First-principles data

formula, symmetry, system, theory, remark, result
(0001) surface of β-Si₃N₄ bearing 6.0 NH₂ and 6.0 NH per square nanometer, -, "band of the scissor of NH2 bonded to Hf and Si (mixed with the scissor of NH2 bonded to Hf; 3 modes per cell) at the reacting site before the step N-HfCl(NH2)2* + NH3 → N-Hf(NH2)3* + HCl (earlier: HfCl4 binds at N-H and loses Cl as HCl, then NH3 replaces the grafted group's Cl with NH2, releasing HCl (twice)), lateral cell size 1.5 nm²", r2SCAN+rVV10, such values missed their lab check in r2SCAN+rVV10, ν̃_harm of the band's lowest-wavenumber component 1564 1/cm; harmonic frequency ω of the band's highest-frequency mode 1594 1/cm; harmonic vibrational frequency for an electric field normal to the surface 1569 1/cm; ω_harm (E ∥ surface) 1578 1/cm
clean monoclinic ZrO₂(-111) surface, -, "F atom (bonded to Zr of the surface) of reacted SF4 (split into F3S (on O and Zr) and F (on Zr)), at a coverage of 0.75/nm²", HSE06 ΔSCF on r2SCAN+rVV10 geometries, not checked against measurements; other products may be lower, F 1s core-level shift vs. the mean of the 4 F atoms bonded to S in gas-phase SF₄ -4.88 eV
polar o-HfO₂ co-doped on the cation sublattice with Si (6.25%) and Sn (6.25%), -, "zero external stress, one special quasi-random Hf₂₈Si₂Sn₂O₆₄ cell, domain-wall-free switching with interchange of the spacer and polar layers", r2SCAN+rVV10, the polar phase is strongly distorted, transition-state volume per cation 34.35 Å3; calculated energy band gap (at the transition state) 4.87 eV
diamond cubic Si, -, "Au–Se defect pair (AuSi–SeSi), charge +2, spin 1/2, about Cs symmetry, nucleus: Si with 3 Si at 2.32 to 2.38 Å and 1 Au at 2.43 Å, 4.04 Å from the atom with the most spin, mean of 2 alike", r2SCAN on HSE06 geometries, the isotropic part lacks core polarization, isotropic ²⁹Si hyperfine parameter A_iso -21.8 MHz; anisotropic ²⁹Si hyperfine constant b (A∥ = a + 2b) -8.97 MHz
2H-AlN, -, "B–N defect pair (B_Al–Nᵢ), charge 0, spin 1/2, about Cs symmetry, nucleus: Al with 5 N at 1.92 to 2.07 Å, 2.07 Å from the atom with the most spin", DFT-HSE06, the isotropic part lacks core polarization, principal ²⁷Al hyperfine coupling of smallest magnitude -9.08 MHz; intermediate-magnitude principal component of A(²⁷Al) -10.7 MHz; aluminum-27 A-tensor principal value with the largest magnitude -10.7 MHz
amorphous Ga2O3, -, "O atom (bonded to 3 Ga; 2.56 Å from the defect) at an O vacancy holding one H (charge +1; as H on metal; the missing O was bonded to 3 Ga; nearest metals Ga at 1.9 Å, Ga at 2.0 Å, Ga at 2.4 Å, Ga at 2.8 Å and Ga at 3.6 Å)", DFT-r2SCAN, such values missed their lab check; a learned potential made the glass, C_Q(¹⁷O) 6.44 MHz; quadrupole asymmetry parameter η 0.28
bixbyite In₂O₃, "Ia-3, cubic", "Mg–vacancy defect pair (MgIn–VO), In site type: 6 × O at mean 2.19 Å, spin polarization 1 μB at q = +2 and 0 μB at q = +1, metastable minimum used for q = +1", DD-r2SCAN, "the host also self-traps holes; from an extrapolated curve; such barriers missed their lab check, and real ones can be far lower", "classical activation energy for hole capture at charge +1, from the CC diagram 0.04 eV; activation barrier for capture of a hole at charge +1, Marcus model 0.06 eV"
amorphous In-Ga-Zn oxide (In:Ga:Zn = 1:4:1), -, "Zn atom (bonded to 4 O; 3.01 Å from the defect) at an O vacancy holding one H (charge -1; as H on metal; the missing O was bonded to 1 In, 1 Ga and 1 Zn; nearest metals Zn at 2.2 Å, Ga at 2.2 Å, In at 2.5 Å, Ga at 2.8 Å and Zn at 3.1 Å)", LAK on r2SCAN geometries, "such values missed their lab check; a learned potential made the glass; it may ionize in a larger cell; metals trap two of the electrons, and in HSE06 such forms are almost never as stable as charge +1", ⁶⁷Zn C_Q 10.5 MHz
quartz (SiO₂), "P3₂21, trigonal", "Sn–Na defect pair (Sn_Si–Naᵢ), charge 0, spin 1/2, about C1 symmetry, nucleus: O with 2 Si at 1.61 to 1.62 Å, 3.46 Å from the atom with the most spin", r2SCAN on HSE06 geometries, -, e²qQ/h for ¹⁷O -5.17 MHz; spin-up minus spin-down electron count in the atom's Voronoi cell 0.033 electrons
interstitial O near the interfaces of the Hf₀.₅Zr₀.₅O₂/SiO₂ stack on Si(001), -, "0.1 Å into the amorphous Hf0.5Zr0.5O2 from interface 2, the first interface of SiO2 with Hf0.5Zr0.5O2, bonded to 1 Si + 2 Zr at charge 0, bonded to 1 Si + 2 Zr at charge -2", DFT-r2SCAN, one site in one model; one charge is only metastable; the defect moves or rebonds away from this site; its depth differs with its charge; the same calculation in HSE06 missed its lab check, (0/-2) charge transition level above the Si VBM -1.89 eV
amorphous GaZnO_x (Ga/Zn = 2/1), -, "Ga atom (bonded to 5 O; 3.73 Å from the defect) at interstitial H (charge -1; as H on metal; nearest metals Ga at 1.6 Å, Ga at 2.5 Å, Zn at 2.6 Å, Ga at 2.9 Å and Ga at 3.1 Å)", HSE06 on r2SCAN geometries, such values missed their lab check; a learned potential made the glass; usually not the lowest form at this charge, ⁷¹Ga C_Q -16.3 MHz
aqueous [Mo(C6H6O7)(OH)2(H2O)], -, "distorted octahedral, triplet, ligand bound by 1 alcohol OH and 2 carboxyl O, protonated at carboxyl O and coordinated alcohol O; ligand, in any protonation state: citrate", ωB97M-V/SMD//B3LYP-D4 with no outer waters, -, intrinsic atomic orbital (IAO) charge of the Mo atom 1.71 e; IAO group charge of cit -1.14 e; ⟨q_IAO⟩ of the OH ligands -0.39 e; net charge on the water ligand from IAO population analysis 0.20 e; IAO charge on the most positive H 0.447 e; Mo spin population 1.87